Relaxed structures from a DFT study of interstitial C at the prismatic ⟨a⟩ edge dislocation in Zr (P63/mmc)

They can include metastable forms and reference structures, such as a clean host or a free molecule. Learned potentials proposed many of the starting structures, and made any amorphous part.

The defect in the dipole's cell (CZr648), relaxed in PBEsol with the first 424 atoms held:
649
Lattice="42.8226 0 0 1.4974 33.2304 0 0 0 10.2462" pbc="T T T"
Zr 32.232 1.549 0.002
Zr 25.672 1.623 0.001
Zr 28.947 1.563 0.002
Zr 35.514 1.585 0.002
Zr 22.397 1.718 0.001
Zr 38.797 1.658 0.001
Zr 19.105 1.843 0.001
Zr 42.098 1.768 0.001
Zr 2.595 1.905 0.001
Zr 5.899 1.98 0.001
Zr 9.207 1.999 0
Zr 12.515 1.992 0
Zr 15.815 1.95 0.001
Zr 27.325 4.314 0.002
Zr 30.59 4.271 0.002
Zr 33.858 4.281 0.002
Zr 37.131 4.336 0.002
Zr 24.057 4.397 0.002
Zr 40.414 4.427 0.001
Zr 20.778 4.509 0.001
Zr 0.894 4.551 0.001
Zr 17.471 4.646 0.001
Zr 4.231 4.682 0.001
Zr 7.544 4.727 0
Zr 10.853 4.735 0
Zr 14.162 4.714 0.001
Zr 28.981 7.032 0.002
Zr 32.212 7.011 0.002
Zr 35.45 7.041 0.002
Zr 25.745 7.098 0.002
Zr 38.702 7.116 0.001
Zr 22.488 7.199 0.002
Zr 41.988 7.227 0.001
Zr 19.185 7.325 0.002
Zr 2.51 7.369 0
Zr 5.886 7.537 -0.001
Zr 15.815 7.493 0.002
Zr 9.193 7.571 0
Zr 12.492 7.559 0
Zr 27.467 9.833 0.002
Zr 30.615 9.784 0.002
Zr 33.768 9.786 0.002
Zr 36.917 9.84 0.002
Zr 24.33 9.92 0.002
Zr 40.05 9.937 0.001
Zr 21.213 10.041 0.002
Zr 18.153 10.219 0.001
Zr 6.324 10.525 0
Zr 15.158 10.459 0
Zr 9.267 10.57 -0.001
Zr 12.204 10.558 0.001
Zr 29.077 12.608 0.002
Zr 32.178 12.577 0.002
Zr 35.278 12.61 0.002
Zr 25.98 12.685 0.002
Zr 22.896 12.801 0.002
Zr 19.847 12.976 0.001
Zr 16.818 13.181 0.001
Zr 10.751 13.344 0
Zr 13.777 13.309 0.001
Zr 30.638 15.406 0.002
Zr 27.572 15.465 0.002
Zr 24.507 15.57 0.001
Zr 21.46 15.733 0.001
Zr 18.414 15.911 0.001
Zr 15.351 16.044 0
Zr 32.156 18.249 0.002
Zr 26.093 18.335 0.001
Zr 29.136 18.255 0.001
Zr 23.054 18.491 0.001
Zr 19.999 18.65 0.001
Zr 16.923 18.771 0
Zr 13.839 18.861 0
Zr 27.659 21.09 0.001
Zr 30.646 21.107 0.002
Zr 24.653 21.218 0.001
Zr 21.606 21.376 0
Zr 18.519 21.497 0
Zr 15.416 21.59 0
Zr 26.25 23.966 0.001
Zr 29.192 23.987 0.002
Zr 23.232 24.093 0
Zr 20.145 24.205 0
Zr 17.028 24.303 0
Zr 13.888 24.37 0
Zr 25.383 26.79 0
Zr 28.746 26.793 0
Zr 32.094 26.797 0.001
Zr 22.065 26.892 0
Zr 18.805 26.991 0
Zr 15.57 27.069 0
Zr 27.112 29.431 0.001
Zr 30.425 29.421 0.002
Zr 23.828 29.511 0.001
Zr 20.538 29.638 0
Zr 17.263 29.738 0
Zr 13.992 29.8 0
Zr 28.782 32.109 0.001
Zr 32.086 32.084 0.002
Zr 35.396 32.091 0.002
Zr 25.501 32.178 0.001
Zr 22.217 32.285 0.001
Zr 18.929 32.405 0.001
Zr 9.064 32.509 0
Zr 12.359 32.514 0
Zr 15.648 32.483 0.001
Zr 27.29 0.741 2.563
Zr 30.582 0.717 2.563
Zr 33.878 0.727 2.563
Zr 24.01 0.812 2.562
Zr 37.167 0.782 2.563
Zr 20.722 0.927 2.562
Zr 17.437 1.04 2.562
Zr 4.252 1.104 2.562
Zr 7.548 1.144 2.562
Zr 10.858 1.146 2.562
Zr 14.158 1.115 2.562
Zr 28.945 3.427 2.563
Zr 32.221 3.416 2.563
Zr 35.497 3.45 2.563
Zr 25.674 3.481 2.563
Zr 38.778 3.525 2.563
Zr 22.4 3.577 2.563
Zr 42.074 3.641 2.563
Zr 19.111 3.702 2.562
Zr 2.565 3.772 2.562
Zr 5.868 3.815 2.562
Zr 9.192 3.811 2.562
Zr 12.52 3.81 2.562
Zr 15.829 3.793 2.562
Zr 30.59 6.118 2.563
Zr 33.822 6.127 2.563
Zr 24.126 6.227 2.563
Zr 27.36 6.154 2.563
Zr 37.06 6.177 2.563
Zr 20.871 6.325 2.563
Zr 40.314 6.259 2.563
Zr 0.78 6.364 2.562
Zr 4.149 6.444 2.561
Zr 7.514 6.436 2.561
Zr 10.855 6.436 2.562
Zr 14.204 6.439 2.563
Zr 17.565 6.43 2.563
Zr 32.183 8.837 2.564
Zr 25.886 8.916 2.563
Zr 29.029 8.854 2.564
Zr 35.339 8.866 2.564
Zr 38.481 8.937 2.563
Zr 22.765 9.011 2.563
Zr 41.598 9.038 2.562
Zr 19.672 9.122 2.563
Zr 1.852 9.156 2.561
Zr 7.788 9.242 2.561
Zr 10.742 9.245 2.56
Zr 13.693 9.245 2.559
Zr 4.849 9.253 2.56
Zr 16.643 9.253 2.563
Zr 27.494 11.63 2.563
Zr 30.61 11.58 2.564
Zr 33.733 11.583 2.563
Zr 36.851 11.641 2.563
Zr 24.39 11.719 2.563
Zr 21.299 11.835 2.563
Zr 18.245 11.991 2.562
Zr 9.245 12.12 2.561
Zr 12.247 12.128 2.562
Zr 15.234 12.129 2.562
Zr 32.161 14.324 2.564
Zr 25.983 14.445 2.563
Zr 29.068 14.361 2.563
Zr 22.905 14.56 2.562
Zr 19.847 14.716 2.562
Zr 16.806 14.877 2.562
Zr 13.764 14.97 2.562
Zr 30.622 17.101 2.563
Zr 27.554 17.172 2.563
Zr 24.488 17.296 2.563
Zr 21.44 17.472 2.562
Zr 18.396 17.64 2.562
Zr 15.333 17.754 2.562
Zr 29.122 19.912 2.563
Zr 26.08 20.024 2.562
Zr 23.052 20.226 2.562
Zr 20.008 20.408 2.561
Zr 16.929 20.532 2.562
Zr 27.732 22.744 2.562
Zr 30.681 22.669 2.563
Zr 24.744 22.982 2.562
Zr 21.695 23.168 2.561
Zr 18.584 23.295 2.561
Zr 15.45 23.387 2.561
Zr 27.134 25.717 2.561
Zr 30.45 25.669 2.563
Zr 23.76 25.888 2.561
Zr 20.449 26.014 2.561
Zr 17.187 26.119 2.561
Zr 13.95 26.192 2.561
Zr 28.781 28.512 2.563
Zr 32.09 28.497 2.563
Zr 25.473 28.568 2.562
Zr 22.161 28.705 2.562
Zr 18.88 28.819 2.561
Zr 15.611 28.906 2.561
Zr 12.346 28.957 2.561
Zr 30.427 31.237 2.563
Zr 33.737 31.235 2.563
Zr 27.125 31.271 2.563
Zr 23.836 31.37 2.562
Zr 20.542 31.496 2.562
Zr 17.265 31.596 2.562
Zr 10.708 31.683 2.562
Zr 13.991 31.662 2.562
Zr 32.232 1.549 5.125
Zr 25.672 1.623 5.125
Zr 28.947 1.563 5.125
Zr 35.515 1.585 5.125
Zr 22.397 1.718 5.124
Zr 38.797 1.658 5.125
Zr 19.105 1.843 5.124
Zr 42.098 1.768 5.124
Zr 2.595 1.905 5.124
Zr 5.899 1.98 5.124
Zr 9.207 1.999 5.123
Zr 12.515 1.992 5.123
Zr 15.815 1.95 5.124
Zr 27.325 4.314 5.125
Zr 30.59 4.271 5.125
Zr 33.857 4.28 5.125
Zr 37.131 4.336 5.125
Zr 24.057 4.397 5.125
Zr 40.414 4.427 5.124
Zr 20.778 4.509 5.124
Zr 0.894 4.551 5.124
Zr 17.471 4.646 5.124
Zr 4.231 4.682 5.124
Zr 7.544 4.728 5.123
Zr 10.853 4.735 5.123
Zr 14.162 4.714 5.124
Zr 28.981 7.032 5.125
Zr 32.212 7.011 5.125
Zr 35.45 7.041 5.125
Zr 25.745 7.098 5.125
Zr 38.702 7.116 5.125
Zr 22.489 7.199 5.125
Zr 41.988 7.227 5.124
Zr 19.185 7.325 5.125
Zr 2.51 7.369 5.123
Zr 5.886 7.537 5.122
Zr 15.815 7.493 5.125
Zr 9.193 7.571 5.123
Zr 12.492 7.559 5.123
Zr 27.467 9.833 5.125
Zr 30.615 9.784 5.125
Zr 33.768 9.786 5.125
Zr 36.917 9.84 5.125
Zr 24.33 9.92 5.125
Zr 40.05 9.937 5.124
Zr 21.213 10.041 5.125
Zr 18.153 10.219 5.124
Zr 6.324 10.525 5.123
Zr 15.158 10.459 5.123
Zr 9.267 10.57 5.123
Zr 12.204 10.558 5.124
Zr 29.077 12.608 5.125
Zr 32.178 12.577 5.125
Zr 35.278 12.609 5.125
Zr 25.98 12.685 5.125
Zr 22.896 12.801 5.125
Zr 19.847 12.975 5.125
Zr 16.818 13.181 5.124
Zr 10.75 13.344 5.123
Zr 13.776 13.309 5.124
Zr 30.638 15.406 5.125
Zr 27.572 15.465 5.125
Zr 24.507 15.57 5.124
Zr 21.46 15.733 5.124
Zr 18.414 15.911 5.124
Zr 15.351 16.044 5.124
Zr 32.156 18.248 5.125
Zr 26.093 18.335 5.124
Zr 29.136 18.255 5.125
Zr 23.054 18.491 5.124
Zr 19.999 18.65 5.124
Zr 16.923 18.771 5.124
Zr 13.839 18.861 5.123
Zr 27.658 21.09 5.124
Zr 30.646 21.107 5.125
Zr 24.653 21.218 5.124
Zr 21.606 21.376 5.123
Zr 18.519 21.497 5.123
Zr 15.416 21.59 5.123
Zr 26.25 23.966 5.124
Zr 29.192 23.987 5.125
Zr 23.232 24.093 5.123
Zr 20.145 24.205 5.123
Zr 17.028 24.303 5.123
Zr 13.888 24.37 5.123
Zr 25.383 26.79 5.123
Zr 28.746 26.793 5.123
Zr 32.094 26.797 5.125
Zr 22.065 26.892 5.123
Zr 18.805 26.991 5.123
Zr 15.57 27.069 5.123
Zr 27.111 29.431 5.124
Zr 30.425 29.421 5.125
Zr 23.828 29.511 5.124
Zr 20.538 29.638 5.123
Zr 17.263 29.738 5.123
Zr 13.992 29.8 5.123
Zr 28.782 32.109 5.125
Zr 32.086 32.084 5.125
Zr 35.396 32.091 5.125
Zr 25.501 32.178 5.124
Zr 22.217 32.285 5.124
Zr 18.929 32.405 5.124
Zr 9.064 32.509 5.124
Zr 12.359 32.514 5.123
Zr 15.648 32.483 5.124
Zr 27.29 0.741 7.686
Zr 30.582 0.717 7.686
Zr 33.878 0.727 7.686
Zr 24.01 0.812 7.685
Zr 37.167 0.782 7.686
Zr 20.722 0.927 7.685
Zr 17.437 1.04 7.685
Zr 4.252 1.104 7.685
Zr 7.547 1.144 7.685
Zr 10.857 1.146 7.685
Zr 14.158 1.115 7.685
Zr 28.945 3.427 7.686
Zr 32.221 3.416 7.686
Zr 35.497 3.45 7.686
Zr 25.674 3.481 7.686
Zr 38.778 3.526 7.686
Zr 22.4 3.577 7.686
Zr 42.074 3.641 7.686
Zr 19.111 3.702 7.685
Zr 2.565 3.772 7.686
Zr 5.868 3.815 7.685
Zr 9.192 3.811 7.685
Zr 12.52 3.81 7.685
Zr 15.829 3.793 7.685
Zr 30.59 6.118 7.686
Zr 33.822 6.127 7.686
Zr 24.126 6.227 7.686
Zr 27.36 6.154 7.686
Zr 37.06 6.177 7.686
Zr 20.871 6.325 7.686
Zr 40.314 6.259 7.686
Zr 0.78 6.364 7.685
Zr 4.149 6.444 7.684
Zr 7.513 6.436 7.684
Zr 10.855 6.436 7.685
Zr 14.203 6.439 7.686
Zr 17.565 6.43 7.686
Zr 32.183 8.837 7.687
Zr 25.886 8.916 7.686
Zr 29.029 8.854 7.687
Zr 35.339 8.866 7.687
Zr 38.481 8.937 7.686
Zr 22.765 9.011 7.686
Zr 41.598 9.038 7.685
Zr 19.672 9.122 7.686
Zr 1.852 9.156 7.684
Zr 7.788 9.242 7.684
Zr 10.742 9.245 7.683
Zr 13.693 9.245 7.682
Zr 4.849 9.253 7.683
Zr 16.643 9.253 7.686
Zr 27.495 11.63 7.686
Zr 30.61 11.58 7.687
Zr 33.733 11.583 7.687
Zr 36.851 11.641 7.686
Zr 24.39 11.719 7.686
Zr 21.299 11.835 7.686
Zr 18.245 11.991 7.685
Zr 9.245 12.12 7.684
Zr 12.247 12.129 7.685
Zr 15.234 12.129 7.685
Zr 32.161 14.324 7.687
Zr 25.983 14.445 7.686
Zr 29.068 14.36 7.687
Zr 22.905 14.56 7.686
Zr 19.847 14.716 7.685
Zr 16.806 14.877 7.685
Zr 13.764 14.969 7.685
Zr 30.622 17.101 7.686
Zr 27.554 17.172 7.686
Zr 24.488 17.296 7.686
Zr 21.44 17.472 7.685
Zr 18.396 17.64 7.685
Zr 15.333 17.754 7.685
Zr 29.122 19.912 7.686
Zr 26.08 20.024 7.685
Zr 23.052 20.226 7.685
Zr 20.008 20.408 7.684
Zr 16.929 20.532 7.684
Zr 27.732 22.744 7.686
Zr 30.681 22.669 7.686
Zr 24.745 22.982 7.685
Zr 21.695 23.168 7.684
Zr 18.584 23.295 7.684
Zr 15.45 23.387 7.684
Zr 27.134 25.717 7.684
Zr 30.45 25.669 7.686
Zr 23.76 25.888 7.684
Zr 20.449 26.014 7.684
Zr 17.187 26.119 7.684
Zr 13.95 26.192 7.684
Zr 28.781 28.512 7.686
Zr 32.09 28.497 7.686
Zr 25.473 28.568 7.685
Zr 22.161 28.705 7.685
Zr 18.88 28.819 7.685
Zr 15.611 28.906 7.684
Zr 12.346 28.957 7.685
Zr 30.427 31.237 7.686
Zr 33.737 31.235 7.686
Zr 27.125 31.271 7.686
Zr 23.836 31.37 7.685
Zr 20.542 31.496 7.685
Zr 17.265 31.596 7.685
Zr 10.708 31.683 7.685
Zr 13.991 31.662 7.685
Zr 43.15 10.082 0
Zr 3.356 10.302 0
Zr 38.372 12.694 0.001
Zr 41.444 12.829 0.001
Zr 4.691 13.231 0
Zr 7.729 13.327 0
Zr 33.691 15.403 0.002
Zr 36.755 15.468 0.001
Zr 42.857 15.758 0
Zr 9.224 16.134 0
Zr 12.283 16.123 0
Zr 35.169 18.251 0
Zr 10.75 18.905 0.001
Zr 39.605 21.216 0.009
Zr 6.088 21.591 0
Zr 12.306 21.647 0
Zr 32.139 23.99 0.001
Zr 35.082 23.997 0.006
Zr 1.315 24.207 0.018
Zr 7.594 24.374 0.003
Zr 10.741 24.395 0.003
Zr 35.439 26.798 0.004
Zr 38.807 26.783 0.006
Zr 2.642 27.018 0.005
Zr 5.891 27.077 0.004
Zr 9.116 27.111 0.001
Zr 12.343 27.112 0.001
Zr 33.757 29.422 0.003
Zr 37.081 29.42 0.002
Zr 40.379 29.475 0
Zr 43.7 29.619 0.001
Zr 4.174 29.733 0.002
Zr 7.449 29.798 0.004
Zr 10.721 29.818 0.001
Zr 38.687 32.14 0.002
Zr 41.983 32.232 0.002
Zr 2.48 32.37 0.003
Zr 5.779 32.468 0.001
C 1.356 22.341 1.29
Zr 1.449 20.469 2.544
Zr 40.464 0.887 2.562
Zr 0.96 1.023 2.562
Zr 39.956 11.737 2.562
Zr 43.041 11.868 2.561
Zr 3.256 12.03 2.561
Zr 6.253 12.133 2.561
Zr 35.252 14.362 2.564
Zr 38.339 14.451 2.561
Zr 41.415 14.581 2.563
Zr 1.647 14.746 2.56
Zr 4.687 14.907 2.562
Zr 7.725 14.973 2.56
Zr 10.743 14.983 2.561
Zr 33.677 17.097 2.563
Zr 36.746 17.172 2.562
Zr 39.806 17.306 2.561
Zr 42.846 17.483 2.572
Zr 3.09 17.649 2.569
Zr 6.155 17.768 2.561
Zr 9.214 17.827 2.562
Zr 12.268 17.82 2.561
Zr 32.142 19.887 2.562
Zr 35.158 19.903 2.561
Zr 38.195 20.022 2.565
Zr 41.203 20.229 2.579
Zr 4.563 20.524 2.58
Zr 7.647 20.626 2.563
Zr 13.836 20.614 2.562
Zr 10.74 20.654 2.561
Zr 33.61 22.664 2.561
Zr 36.546 22.716 2.563
Zr 39.489 23.01 2.568
Zr 42.561 23.202 2.585
Zr 2.878 23.317 2.598
Zr 6.025 23.41 2.567
Zr 9.156 23.449 2.567
Zr 12.307 23.442 2.562
Zr 33.747 25.668 2.565
Zr 37.058 25.698 2.569
Zr 40.464 25.92 2.58
Zr 43.805 26.078 2.585
Zr 4.266 26.153 2.57
Zr 7.497 26.202 2.569
Zr 10.723 26.222 2.563
Zr 35.403 28.51 2.564
Zr 38.716 28.563 2.566
Zr 42.059 28.725 2.565
Zr 2.546 28.846 2.569
Zr 5.82 28.915 2.567
Zr 9.085 28.957 2.563
Zr 37.045 31.26 2.563
Zr 40.344 31.35 2.562
Zr 43.672 31.495 2.564
Zr 4.151 31.598 2.563
Zr 7.428 31.659 2.563
Zr 43.15 10.08 5.123
Zr 3.356 10.301 5.123
Zr 38.372 12.694 5.124
Zr 41.445 12.828 5.123
Zr 1.66 13.03 5.121
Zr 4.689 13.23 5.123
Zr 7.729 13.327 5.123
Zr 33.692 15.403 5.125
Zr 36.756 15.466 5.124
Zr 39.814 15.585 5.121
Zr 42.858 15.765 5.128
Zr 3.088 15.941 5.124
Zr 6.159 16.067 5.12
Zr 9.222 16.134 5.123
Zr 12.282 16.124 5.123
Zr 35.171 18.252 5.122
Zr 38.21 18.345 5.121
Zr 41.248 18.509 5.125
Zr 1.485 18.651 5.116
Zr 4.567 18.783 5.129
Zr 7.654 18.879 5.119
Zr 10.748 18.906 5.122
Zr 33.643 21.109 5.121
Zr 36.624 21.09 5.126
Zr 39.627 21.242 5.119
Zr 42.686 21.384 5.123
Zr 2.96 21.496 5.128
Zr 6.064 21.61 5.119
Zr 12.305 21.647 5.123
Zr 9.186 21.654 5.123
Zr 32.139 23.989 5.124
Zr 35.085 23.996 5.125
Zr 38.011 23.966 5.141
Zr 41.005 24.106 5.145
Zr 1.3 24.244 5.145
Zr 4.452 24.326 5.144
Zr 7.586 24.376 5.132
Zr 10.739 24.397 5.125
Zr 35.44 26.799 5.126
Zr 38.812 26.784 5.125
Zr 42.17 26.888 5.129
Zr 2.643 26.998 5.129
Zr 5.887 27.075 5.132
Zr 9.117 27.111 5.129
Zr 12.344 27.112 5.124
Zr 33.755 29.422 5.124
Zr 37.08 29.42 5.126
Zr 40.377 29.479 5.123
Zr 43.701 29.615 5.123
Zr 4.177 29.733 5.128
Zr 7.451 29.795 5.126
Zr 10.722 29.819 5.125
Zr 38.688 32.141 5.125
Zr 41.983 32.231 5.125
Zr 2.481 32.369 5.125
Zr 5.779 32.468 5.125
Zr 40.464 0.887 7.685
Zr 0.96 1.023 7.685
Zr 39.956 11.737 7.685
Zr 43.04 11.869 7.684
Zr 3.256 12.031 7.684
Zr 6.253 12.133 7.684
Zr 35.252 14.361 7.686
Zr 38.339 14.451 7.686
Zr 41.414 14.579 7.683
Zr 1.647 14.747 7.681
Zr 4.689 14.907 7.683
Zr 7.725 14.973 7.685
Zr 10.743 14.982 7.684
Zr 33.677 17.097 7.685
Zr 36.745 17.171 7.682
Zr 39.809 17.303 7.681
Zr 42.854 17.495 7.69
Zr 3.084 17.663 7.686
Zr 6.156 17.769 7.68
Zr 9.215 17.826 7.682
Zr 12.268 17.819 7.684
Zr 32.142 19.887 7.686
Zr 35.16 19.903 7.683
Zr 38.2 20.022 7.679
Zr 41.207 20.229 7.67
Zr 1.458 20.396 7.665
Zr 4.559 20.538 7.676
Zr 7.642 20.629 7.678
Zr 13.836 20.614 7.684
Zr 10.738 20.651 7.685
Zr 33.609 22.664 7.68
Zr 36.541 22.726 7.687
Zr 39.529 22.967 7.7
Zr 42.563 23.219 7.68
Zr 2.857 23.321 7.689
Zr 6 23.391 7.693
Zr 9.156 23.447 7.687
Zr 12.306 23.441 7.685
Zr 33.747 25.666 7.687
Zr 37.054 25.714 7.687
Zr 40.453 25.905 7.698
Zr 4.239 26.143 7.693
Zr 43.797 26.062 7.691
Zr 7.485 26.196 7.692
Zr 10.722 26.219 7.687
Zr 35.399 28.512 7.687
Zr 38.716 28.564 7.686
Zr 42.057 28.722 7.683
Zr 2.538 28.84 7.687
Zr 5.815 28.915 7.689
Zr 9.081 28.956 7.687
Zr 37.044 31.261 7.686
Zr 40.345 31.35 7.687
Zr 43.671 31.495 7.685
Zr 4.148 31.598 7.687
Zr 7.427 31.658 7.686
Zr 1.66 13.031 10.244
Zr 39.815 15.591 10.244
Zr 3.088 15.938 10.243
Zr 6.159 16.071 10.242
Zr 38.205 18.341 10.241
Zr 41.241 18.497 10.244
Zr 1.485 18.632 10.236
Zr 4.576 18.772 10.243
Zr 7.661 18.876 10.241
Zr 33.644 21.112 10.243
Zr 36.623 21.088 10.242
Zr 42.665 21.399 10.198
Zr 2.97 21.519 10.219
Zr 9.187 21.652 10.245
Zr 38.007 23.97 10.234
Zr 40.991 24.125 10.242
Zr 4.465 24.334 10.234
Zr 42.168 26.898 10.243
